With PBEsol ΔSCF on r2SCAN+rVV10 geometries, we obtain for an As atom (bonded to 3 H, and to Ga of the surface) of intact adsorbed AsH3 on bare GaAs(110) (coverage 0.74 per nm²) (remark: its lab check passed, but had no case like this; its calibration, in a metal, may not carry over) a binding energy Eb of the arsenic 3d5/2 level with respect to the vacuum level of the surface without adsorbates (calibrated to one measured line) of 47.98 eV.